## hexagonal LaZn₅(0001)/cubic argon(111) Schottky contact
r2SCAN+rVV10 with HSE06 band edges results
remark: this method failed a lab check: a barrier's change between two metals on one substrate
barrier height Φ_Bn: 2.80 eV
barrier height Φ_Bp: 7.61 eV

## BiCo₂Sc₅ in No. 123
r2SCAN results
E_form: -0.4 eV per atom

## rhombohedral RbLaO₂(0001)/tetragonal bismuth oxyselenide (101) heterointerface
r2SCAN+rVV10 with HSE06 band edges results
VBO (RbLaO₂ − Bi₂O₂Se): 0.812 eV
CBO (RbLaO₂ − Bi₂O₂Se): 4.61 eV

## In3Hf4O12 in R3
PBEsol results
magnetic moment per atom: 0.0 μ_B/atom